{"compound": "M-phase (P21/c) ZrO₂ (111) film with 5 layers of metal ions and vacuum on both sides", "system": "NH₃ uptake: 3 per 49 Å² per face", "method": "r²SCAN+rVV10", "remark": "not checked against measurements", "mean bond length in cation layer 1 (counted from the surface, mean of both faces) [Å]": 2.146, "mean bond length in cation layer 2 (counted from the surface, mean of both faces) [Å]": 2.141, "mean bond length in cation layer 3 (counted from the surface, mean of both faces) [Å]": 2.142}
{"compound": "unsupported 8-cation-layer (110) slab cleaved from ferroelectric o-HfO₂ (Pca21)", "system": "clean (2×1) slab, [001] polar axis", "method": "r²SCAN+rVV10", "remark": "not checked against measurements", "mean bond length in cation layer 1 (counted from the surface, mean of both faces) [Å]": 2.061, "mean bond length in cation layer 2 (counted from the surface, mean of both faces) [Å]": 2.126, "mean bond length in cation layer 3 (counted from the surface, mean of both faces) [Å]": 2.126, "mean bond length in cation layer 4 (counted from the surface, mean of both faces) [Å]": 2.131}
{"compound": "6-cation-layer unsupported (112) slab of anatase TiO₂ (space group I41/amd)", "system": "per face and per 29 Å² cell: 1 O exchanged, each for 2 Cl", "method": "r²SCAN+rVV10", "remark": "not checked against measurements", "mean bond length in cation layer 1 (counted from the surface, mean of both faces) [Å]": 1.989, "mean bond length in cation layer 2 (counted from the surface, mean of both faces) [Å]": 1.942, "mean bond length in cation layer 3 (counted from the surface, mean of both faces) [Å]": 1.944}
{"compound": "vacuum-separated Hf₀.₅Zr₀.₅O₂ (001) slab containing 2 cation planes and constructed from the nonpolar orthorhombic structure (space group Pbcn)", "system": "Miller indices referred to a 5.0 × 5.7 × 5.2 Å cell, alternating Hf and Zr planes, clean surface", "method": "r²SCAN+rVV10", "remark": "not checked against measurements; the film left that phase as it relaxed, and what it became depends on the search", "mean bond length in cation layer 1 (counted from the surface, mean of both faces) [Å]": 2.042}
{"compound": "a free-standing (0001) film of 3 cation layers cut from wurtzite (P63mc) AlN", "system": "2×2 cell, with 3 × (OH⁻ added on the positive face and H⁺ added on the negative face) per 33 Å² cell", "method": "r²SCAN+rVV10", "remark": "not checked against measurements", "mean bond length in cation layer 1 (counted from the polarization's positive face) [Å]": 1.936, "mean bond length in cation layer 2 (counted from the polarization's positive face) [Å]": 1.878, "mean bond length in cation layer 3 (counted from the polarization's positive face) [Å]": 1.876}
{"compound": "unsupported ultrathin film of rutile-phase SnO₂ (P42/mnm) consisting of 3 cation planes parallel to (001)", "system": "unpassivated", "method": "r²SCAN+rVV10", "remark": "not checked against measurements", "mean bond length in cation layer 1 (counted from the surface, mean of both faces) [Å]": 1.984, "mean bond length in cation layer 2 (counted from the surface, mean of both faces) [Å]": 2.099}
{"compound": "a free-standing (100) film of 8 cation layers cut from rock salt (Fm-3m) MgO", "system": "2×2 cell, with 1 H2O taken up on each face per 35 Å² cell", "method": "r²SCAN+rVV10", "remark": "not checked against measurements", "mean bond length in cation layer 1 (counted from the surface, mean of both faces) [Å]": 2.096, "mean bond length in cation layer 2 (counted from the surface, mean of both faces) [Å]": 2.097, "mean bond length in cation layer 3 (counted from the surface, mean of both faces) [Å]": 2.093, "mean bond length in cation layer 4 (counted from the surface, mean of both faces) [Å]": 2.094}
{"compound": "freestanding corundum-type Ga₂O₃ (α phase, R-3c) nanosheet with (11-20) faces and a thickness of 2 cation layers", "system": "pristine surface, indexed using lattice parameters 5.0, 5.0 and 13.4 Å", "method": "r²SCAN+rVV10", "remark": "not checked against measurements; it may have no barrier to the lower form; only metastable", "mean bond length in cation layer 1 (counted from the surface, mean of both faces) [Å]": 1.942}